Computed values

[r2SCAN+D4] Bi₄CdTe₇ [P3̄m1]: bulk modulus K = 29 GPa
[r2SCAN] Au₆Ca₂Sb [P3̄m1]: bulk modulus K = 86 GPa